DFT results

| compound | symmetry | system | method | remark | result |
|---|---|---|---|---|---|
| AgLa₂OP₂ | C2/m | (1 1 0) surface plane, 4.0 Å film | HISS+SOC | - | VBM depth below vacuum 3.2 eV |
| Co₂Ir₃W | C2/m | - | SevenNet-l3i5 (machine-learned potential) | - | E_form -0.1 eV/atom |
| Au₂CuTi | P4/mmm | (1 1 0) surface plane, 4.2 Å film | LDA+SOC | doubtful: it includes the strain energy of another functional's geometry | E_surf 1.7 J m-2 |
| MoSe₂Te₂W | P-3m1 | - | r²SCAN | - | calculated largest gap near E_F 0.731 eV; calculated energy of the lowest unoccupied state relative to the highest occupied state 0.731 eV |
| As₄Ga₂In₃Sb | Cm | (0 1 0) surface plane, 8.5 Å film | GGA-PBEsol | - | E_surf 0.5 J m-2 |
| O₈W₂Zr | - | As_{O} (1-fold site) in a sheet, 1 in 24 | r²SCAN | doubtful | VBM depth below vacuum 6.8 eV |
| Al₂AsIn₃N₄ | R3m | (11-20) surface plane, 5.3 Å film | SCAN+rVV10 | - | calculated minimum vertical band gap 0.461 eV |
| Fe₈Mn₃Si₅ | Pm-3m | - | r²SCAN | - | electronic DOS in a window of about ±0.4 eV centered on the Fermi energy 0.533 states/eV per atom; spin polarization near the Fermi level 91.18 %; largest on-site spin moment 2.952 Bohr magnetons |
| AlMg₇ | I4/mmm | Mgᵢ (q = 0), 40-atom cell | GGA-PBEsol | - | electronic DOS in a window of about ±0.4 eV centered on the Fermi energy 0.419 states/eV per atom |
| C₂NbTi | P4/mmm | (1 1 0) surface plane, 6.6 Å film | optB88-vdW | doubtful: it includes the strain energy of another functional's geometry | E_surf 1.7 J m-2 |
| BaCuSbTe₃ | P2₁/m | - | r²SCAN | doubtful: it includes the strain energy of another functional's geometry | E_form -0.7 eV/atom |
| CoF₆Li₂Mg | R3 | Pb_{Li} (6-fold site), 1 in 8 | HSE | doubtful: it includes the strain energy of another functional's geometry | ΔE_sub 6.0 eV |